Computed values

(010) CdZn₂SSe₂ surface (Cm), 6.1 Å thick film | PBE | average distance from each atom to its closest neighbor: 2.393 Å | vertical distance between the film's topmost and bottommost nuclei: 4.583 Å | shortest interatomic distance: 2.283 Å